First-principles data

Within r2SCAN, Ta4Co25 in I-43m is found to have a shear elastic modulus of 88 GPa and an E of 233 GPa.
Tb3YN2 in P6_3/mmc was studied in r2SCAN, where its shear elastic modulus equals 50 GPa and its E equals 124 GPa.
Cs2K2Se in R-3m was studied in r2SCAN, where its shear elastic modulus equals 3 GPa and its E equals 8 GPa.
Zr3Si2 in P4/mbm was studied in PBEsol, where its shear elastic modulus equals 94 GPa and its E equals 230 GPa.
Within r²SCAN+U, PbV4O9 in P4/n is found to have a shear elastic modulus of 36 GPa and an E of 87 GPa.
Within r2SCAN, ZrNbSe2 in P-6m2 is found to have a shear elastic modulus of 80 GPa and an E of 202 GPa.
Within r²SCAN+rVV10, Ag2HgSiSe3S in Cm is found to have a shear elastic modulus of 11 GPa and an E of 31 GPa.
Within r2SCAN, chalcopyrite CuAlTe2 is found to have a shear elastic modulus of 27.2 GPa and an E of 70.3 GPa.
Within r2SCAN, Sr2CaGa8 in Immm is found to have a shear elastic modulus of 36 GPa and an E of 87 GPa.
Within r²SCAN+rVV10, ZnIrSbSeS in Pca2_1 is found to have a shear elastic modulus of 64 GPa and an E of 161 GPa.
Within r²SCAN+rVV10, olivine-type Mg2GeS4 is found to have a shear elastic modulus of 33 GPa and an E of 83 GPa.
Within r²SCAN+U, LaCuO3 in Cmme is found to have a shear elastic modulus of 42 GPa and an E of 114 GPa.
YThH4 in I4_1/amd was studied in PBEsol, where its shear elastic modulus equals 37 GPa and its E equals 98 GPa.
GeSi5 in P-3m1 was studied in r²SCAN+rVV10, where its shear elastic modulus equals 67 GPa and its E equals 162 GPa.
Bi7TaO16 in P-1 was studied in r2SCAN, where its shear elastic modulus equals 40 GPa and its E equals 99 GPa.
Os4AlSi3 in Im-3m was studied in PBEsol, where its shear elastic modulus equals 132 GPa and its E equals 344 GPa.
LiPdAs in P6_3/mmc was studied in r2SCAN, where its shear elastic modulus equals 22 GPa and its E equals 61 GPa.
Within r2SCAN, Sn2Ta2O9 in P2/m is found to have a shear elastic modulus of 55 GPa and an E of 150 GPa.
Within r2SCAN, CeInNSe2 in R-3m is found to have a shear elastic modulus of 17 GPa and an E of 44 GPa.
Within r2SCAN, NbV2O7 in Pa-3 is found to have a shear elastic modulus of 36 GPa and an E of 95 GPa.
Within r2SCAN, Ti2V5C4N3 in R-3m is found to have a shear elastic modulus of 213 GPa and an E of 520 GPa.
spinel MnCr2S4 in Fd-3m was studied in r2SCAN, where its shear elastic modulus equals 37 GPa and its E equals 97 GPa.
BaIn2P2 in P63/mmc was studied in r²SCAN+rVV10, where its shear elastic modulus equals 35 GPa and its E equals 87 GPa.
Ti4ZnB6 in Cmmm was studied in r2SCAN, where its shear elastic modulus equals 198 GPa and its E equals 454 GPa.
Within r2SCAN, IrOs2Te6 in Pnma is found to have a shear elastic modulus of 71 GPa and an E of 177 GPa.
LiGaTe2 in Pna21 was studied in r²SCAN+rVV10, where its shear elastic modulus equals 14 GPa and its E equals 37 GPa.
Within r²SCAN+rVV10, Ti2ZnO in P6_3/mmc is found to have a shear elastic modulus of 92 GPa and an E of 231 GPa.
Ag2CdTiTe4 in I-42m was studied in r2SCAN, where its shear elastic modulus equals 10 GPa and its E equals 27 GPa.
NaLiYScSeS3 in R3m was studied in r2SCAN, where its shear elastic modulus equals 33 GPa and its E equals 82 GPa.
Within r²SCAN+U, TiVO4 in Pc is found to have a shear elastic modulus of 99 GPa and an E of 257 GPa.
Within r2SCAN, HgNbO2 in P-6m2 is found to have a shear elastic modulus of 29 GPa and an E of 78 GPa.
B2 VRu in Pm-3m was studied in PBEsol, where its shear elastic modulus equals 86 GPa and its E equals 234 GPa.